Computed values

Calculations on UCu₂P₂ (112̄0) (P3̄m1, no. 164) (thickness t = 5.8 Å) with DFT-PBEsol yield a calculated band gap of 0.00 eV. With mBEEF, we obtain for AuTeSe (P2/c) a density of states within about 0.4 eV of the Fermi level of 0.314 states/eV per atom. Calculations on Rh₂AsBi (010) (P2₁/c, no. 14) (thickness t = 9.8 Å) with r²SCAN+SOC yield a density of states within about 0.2 eV of the Fermi level of 0.409 states/eV per atom. With DFT-r2SCAN, we obtain for PbBrI (P-62m) an electron effective mass of 0.28 m_e. Calculations on BiAlTe₃ (010) (P2₁/m, no. 11) (thickness t = 12.4 Å) with DFT-HSE06 yield a mean distance to the nearest neighbour of 2.727 Å, a distance between the film's outermost nuclei of 11.66 Å and a shortest distance between two atoms of 2.568 Å. Calculations on a neutral Mo vacancy in D022 MoNi3 (I4/mmm) (36-atom cell, Mo-rich) with r²SCAN+rVV10 yield a formation energy of 1.70 eV. With DFT-PBEsol, we obtain for Zr₂CuTe₄ (Fd3̄m, no. 227) a density of states within about 0.4 eV of the Fermi level of 0.467 states/eV per atom. With DFT-r2SCAN, we obtain for Zr₄Cu₃ (101) (I4/mmm, no. 139) (thickness t = 12.7 Å) a mean distance to the nearest neighbour of 2.699 Å, a distance between the film's outermost nuclei of 12.00 Å and a shortest distance between two atoms of 2.530 Å. With DFT-HSE06, we obtain for v_Ni (q = 0) (site 2 of 3) in FePt₃Ni₂ (Cmmm, no. 65) (36-atom cell, μi = μi(pure element)) (remark: doubtful: it includes the strain energy of another functional's geometry) a formation energy of 0.96 eV. With DFT-PBEsol, we obtain for Ti_In (site 2 of 5) in In₅AlP₂As₄ (P3m1, no. 156) (Ti doping level: 5%) (remark: doubtful: the moment doesn't fit the electron count, so bands are partly filled on this k-mesh) a net spin moment of the cell of 0.778 μB and a largest spin moment on one atom of 0.545 μB. Calculations on Pt₃Cu₂ (110) (P4/m, no. 83) (thickness t = 4.3 Å) with DFT-HSE06 yield a work function of 4.96 eV. Calculations on Se_O (site 1 of 2) in Al₂O₃ (Pbcn, no. 60) (1/24 substitution) with DFT (LDA) yield a calculated widest gap near the Fermi level of 3.611 eV and a calculated gap between filled and empty levels of 3.611 eV. In the lab, undoped Al2O3 (α, R-3c) shows a band gap of 8.8 eV (direct).